First-principles data

Compound; Symmetry; Theory; Remark; Magnetic moment [Bohr magnetons per atom]
Co2O3Sr; Cmmm; r2SCAN meta-GGA; doubtful; 0.46